Computed values

La-Ir-Sn compound LaIrSn (space group P-62m, no. 189), (10-10) surface plane, 6.4 Å film | SG4 | workfunction 2.4 eV
Au-Cu-In compound AuCu2In4, thin film exposing the (100) face, about 11 Å thick (on the ordered crystal's own axes), with Sn for the outermost In | DFT (LDA) | workfunction 4.6 eV
Po (space group R-3m), (10-11) surface, 13.1 Å film | DFT (PBEsol) | workfunction 4.5 eV
Ca2Au6Sb (calcium gold antimonide) (space group P-3m1, no. 164), (10-10) surface plane, 16.5 Å film | DFT (r2SCAN) | workfunction 3.8 eV